r²SCAN run on molybdenum (Mo) (Im-3m), substitutional Ti-P pair (both on Mo sites), 108 sites, pair separation 2.73 Å, site-to-site distance 2.73 Å, zero shared host neighbours finished: relaxation volume change ΔV_rel on pairing = 0.3 Å3, largest shift in position of any host atom = 0.02 Å, partial charge on titanium from Bader analysis = 1.20 e, minimum Ti-Mo distance = 2.73 Å, displacement of Ti from the ideal lattice site = 0.00 Å, partial charge on phosphorus from Bader analysis = -1.08 e
r²SCAN run on copper (Cu) (Fm-3m), substitutional Zr-Cl pair (both on Cu sites), 108-site cell, d_pair = 4.59 Å, site-to-site distance 4.37 Å, 2 host neighbors in common finished: relaxation volume change ΔV_rel on pairing = 0.5 Å3, largest shift in position of any host atom = 0.12 Å, partial charge on zirconium from Bader analysis = 1.51 e, minimum Zr-Cu distance = 2.62 Å, displacement of Zr from the ideal lattice site = 0.02 Å, partial charge on chlorine from Bader analysis = -0.61 e